Simulation summary

At the DFT (PBEsol) level, ZrIr3Si3Ge (Pm) shows a mean distance from the Ir site to its first shell of neighbours of 2.613 Å.